{"compound": "Hf0.25Zr0.75O2, tetragonal, S.G. P42/nmc, 6.25% of cation sites occupied by Ge", "system": "stress-free, one quasi-random Zr23Hf7Ge2O64 cell", "method": "r²SCAN+rVV10", "mean atomic charge of Ge from Bader analysis [e]": 2.49, "mean atomic charge of Zr from Bader analysis [e]": 2.70, "mean atomic charge of Hf from Bader analysis [e]": 2.74, "mean atomic charge of O from Bader analysis [e]": -1.35}
{"compound": "aluminum", "space_group": "Fm-3m", "system": "randomly distributed Si_Al substitutional defects, 12.0 per 100 lattice sites, atoms at rest, averaged over directions", "method": "PBEsol + Kubo-Greenwood", "remark": "not checked against measurements", "residual (zero-temperature) resistivity [μΩ-cm]": 4.9, "residual resistivity per unit defect concentration [μΩ cm per % of sites]": 0.41}
{"compound": "the gas-phase dissociation IrCl(PF3)⁺ → Ir(PF3) + Cl⁺", "method": "ωB97M-V//ωB97X-D3(BJ)", "remark": "not checked against measurements", "reaction energy for dissociation at 0 K [eV]": 7.59}
{"compound": "vanadium on W's site in free-standing monolayer WSe2 (2H) under 4% biaxial tension", "method": "rev-vdW-DF2", "remark": "such values missed their lab check", "E(0/-1) - E_VBM [eV]": 0.49, "E_CBM - E(0/-1) [eV]": 0.61, "charge-state transition energy E(0/-1) on the absolute vacuum scale [eV]": -4.94}